Simulation summary

compound & system & method & remark & result \\
\hline
unsupported 6-cation-layer (001) slab cleaved from ferroelectric o-ZrO2 (Pca21) & [001] polar axis, oxygen replaced with nitrogen on the positive face and with fluorine on the negative, 1 per face per 27 Å² cell & r2SCAN on r2SCAN+rVV10 geometries & not checked against measurements; rough, as the bare film leaves this phase & energy change from the bare film (per pair of charges put on the faces, taking up HF and NH3 and giving off H2O, negative if favorable) 2.513 eV \\
a free-standing (111) film of 5 cation layers cut from rhombohedral (R3) HfO2 & indexed on a 5.1 × 5.1 × 5.1 Å cell, with 1 HF taken up on each face per 44 Å² cell, faces named by its polarization as cut & r2SCAN+rVV10 & not checked against measurements; the film left that phase as it relaxed, and what it became depends on the search; rough, as the bare film leaves this phase & ΔE_ads per HF vs. the bare slab (exothermic if negative) -2.328 eV \\
free-standing Hf0.5Zr0.5O2 slab (parent phase: tetragonal P42/nmc, orientation: (001), cation layers: 6) & alternating Hf/Zr planes, coverage of 2 O_ads (peroxo) per 26 Å² per side, indexed to a 3.6 × 3.6 × 5.2 Å cell & PBEsol on r2SCAN+rVV10 geometries & not checked against measurements; the bare film is only metastable; it may have no barrier to the lower form; only metastable & adsorption energy per O atom as peroxide, relative to the bare film and O2 (negative if favorable) 0.224 eV \\